Calculated properties

Compound  Case  Theory  Remark  Infrared intensity per cell, sum of the two in-plane polarizations [km/mol]
α-cristobalite SiO₂(101) slab bearing 4.9 single silanols (≡Si-OH) per square nanometer of surface  band of the symmetric Hf-O stretch of O bonded to C and Hf (one mode per cell) at the reacting site after the step O-Hf(OMe)3* → O-HfH(OMe)2* + H2C=O (earlier: Hf(OMe)4 monomer binds at O-H and loses OMe as MeOH), 1.6 nm² supercell  DFT (PBEsol)  not checked against measurements; another conformer than in r2SCAN+rVV10; the product may have lower forms; less sure, as it couples to atoms that were held; rough, from few k-points  28